Calculated properties

| formula | space group | system | functional | result |
|---|---|---|---|---|
| CdSnF6 | R-3 | neutral Cd-on-Sn antisite, under +1.2% of biaxial strain in the (0001) plane, 32-atom cell | GGA-PBEsol | largest atomic spin magnetic moment 0.285 Bohr magnetons |
| W₂MoSi₆ | C222, #21 | - | r2SCAN meta-GGA | lattice parameter a 4.579 Å; cell parameter along the b axis 7.938 Å; unit cell dimension c 6.599 Å |
| GaAlSbAs | Pm, #6 | - | HSE06@PBE | calculated E_gap 0.8 eV |
| MoAsP | Cm, #8 | - | WC | density of electronic states g(E) within roughly 0.4 eV on either side of the Fermi level 0.329 states/eV per atom |